Formula & Space group & Case & Method & Remark & Result & measured \\
\hline
Cu2ZnO4 & R3m & neutral O vacancy (site 2 of 4), 28-atom cell & DFT-HSE06 & - & N(E) within ~0.4 eV of E$_F$ 0.280 states/eV per atom & - \\
hexagonal Mn$_3$Ge & P6$_3$/mmc, no. 194 & Pt atom occupying a Ge lattice site (Pt$_{\mathrm{Ge}}$), 1 out of 6 & DFT-r2SCAN & - & substitution energy E$_{sub}$ -0.15 eV & - \\
Rb$_2$KOCl & Cmcm, no. 63 & - & DFT-PBEsol & - & Debye temperature from elastic wave velocities 186.9 K & - \\
Rb$_4$Au$_2$O & C2/m, no. 12 & (010)-oriented surface, thickness t = 6.5 Å & DFT-HSE06 & - & mean NN distance 2.731 angstrom; z$_{max}$ − z$_{min}$ of the slab's atomic positions 5.272 angstrom; minimum interatomic distance 2.530 angstrom & - \\
Ni$_3$Ge$_2$ & Pmma, no. 51 & - & DFT-r2SCAN & - & formation energy from the elements -0.26 eV atom⁻¹ & - \\
RbTl3I4 & Cmmm & neutral H interstitial, 32-atom cell & DFT-PBEsol & - & total spin magnetic moment of the cell 1 μ_B & - \\
Zr$_6$C$_5$O & C2/m, no. 12 & (010)-oriented surface, thickness t = 4.9 Å & DFT-PBEsol & - & N(E) within ~0.2 eV of E$_F$ 0.579 states/eV per atom & - \\
LaPd4In2 & I4/mmm & (101) surface, 4.4 Å film & optB88-vdW & doubtful: it includes the strain energy of another functional's geometry & γ$_{surf}$ 1.14 J m-2 & - \\
Li$_2$CdGe & Fm-3m, no. 225 & (110)-oriented surface, thickness t = 4.5 Å & r²SCAN+rVV10 & doubtful & electron work function 3.58 eV & - \\
SrScAgTe2Se & Cmc21 & - & PET-OMat-S+D3(BJ) (machine-learned potential) & - & v$_t$ (polycrystal) 1.922 km/s; Debye temperature from elastic wave velocities 213.8 K & - \\
LaThPt4Si4 & Cmmm & - & DFT-PBEsol & - & K$_0$ 159 GPa & - \\
Ca2Pt4ZnSn3 & C222 & In substituting for Sn (4-fold site), 1 in 9 & DFT-r2SCAN & doubtful: it relaxed to a cell whose proportions differ from the given one's by over 8% & substitution energy E$_{sub}$ 0.14 eV & - \\
Ge2PtSe2Te2 & C2/m & - & r²SCAN+D3(BJ) & - & volume 25.3 Å^3/atom & - \\
ordered Ga$_{0.25}$Al$_{0.75}$Sb$_{0.5}$As$_{0.5}$ & Amm2, no. 38 & - & DFT-PBEsol & - & polycrystalline longitudinal sound velocity 4.929 km/s; v$_t$ (polycrystal) 2.787 km/s; Debye temperature from elastic wave velocities 312.3 K & - \\
Ruddlesden-Popper Sr$_2$TiO$_4$ & - & Gd atom occupying a Sr lattice site (Gd$_{\mathrm{Sr}}$), 1 out of 10 & DFT-PBEsol & - & lattice parameter a 3.875 angstrom; lattice parameter c 12.40 angstrom; mean dopant-site bond length (CN = 9) 2.544 angstrom; atomic volume change ΔΩ/Ω$_0$ -0.553 % & - \\
ordered Sc$_{0.5}$Ga$_{0.5}$N & Cm, no. 8 & (010)-oriented surface, thickness t = 8.4 Å & DFT-r2SCAN & - & E$_{vac}$ − E$_{CBM}$ 2.29 eV & - \\
cubic BaSnO$_3$ & - & Sc atom occupying a Sn lattice site (Sc$_{\mathrm{Sn}}$), 1 out of 8 & DFT-HSE06 & doubtful: the moment doesn't fit the electron count, so bands are partly filled on this k-mesh & computed maximum bandgap in the neighbourhood of the Fermi energy 3.216 eV; computed HOMO-LUMO energy gap ΔE$_{HL}$ 0.000 eV; total spin magnetic moment of the cell 0.500 μ_B; maximum local spin moment 0.072 μ_B & undoped BaSnO3 (perovskite, Pm-3m): band gap = 3.1 eV \\
CrTi$_3$C$_2$N$_2$ & P4mm, no. 99 & B atom occupying a C lattice site (B$_{\mathrm{C}}$) (next to 1 Cr and 5 Ti), 1 out of 8 & DFT-r2SCAN & - & N(E) within ~0.4 eV of E$_F$ 0.198 states/eV per atom; total spin magnetic moment of the cell 0.038 μ_B; maximum local spin moment 2.485 μ_B & - \\
NaZrS$_2$ & R-3m, no. 166 & (11-20)-oriented surface, thickness t = 7.2 Å & r²SCAN+SOC & - & N(E) within ~0.2 eV of E$_F$ 0.354 states/eV per atom & - \\
Au$_3$Sn$_2$Bi & P2$_1$/m, no. 11 & (010)-oriented surface, thickness t = 8.4 Å & MS0 & - & computed energy gap 0.00 eV & - \\
MgScAu$_4$Al$_2$ & R-3m, no. 166 & neutral vacancy on the Mg sublattice (V$_{\mathrm{Mg}}$), 32-atom simulation cell, with respect to the elemental phases & DFT-PBEsol & - & E$_{form}$ 1.20 eV & - \\
Sc$_2$FePt & Fm-3m, no. 225 & Al atom occupying a Fe lattice site (Al$_{\mathrm{Fe}}$), 1 out of 8 & vdW-DF2 & doubtful & substitution energy E$_{sub}$ -0.50 eV & - \\
Zr$_2$MoSi$_2$ & P4/mbm, no. 127 & neutral vacancy on the Zr sublattice (V$_{\mathrm{Zr}}$), 30-atom simulation cell, with respect to the elemental phases & DFT-r2SCAN & - & E$_{form}$ 4.69 eV & - \\
Pb$_2$ZrNbO$_6$ & R3m, no. 160 & Cu atom occupying a Pb lattice site (Cu$_{\mathrm{Pb}}$) (site 1 of 2), 1 out of 8 & r²SCAN+SOC & - & N(E) within ~0.4 eV of E$_F$ 0.388 states/eV per atom & - \\